Simulation summary

lithium zirconium chloride (R-3) | HSE06 | calculated least direct gap 4.98 eV
zirconium pyrophosphate (R-3) | HSE06 | calculated least direct gap 6.70 eV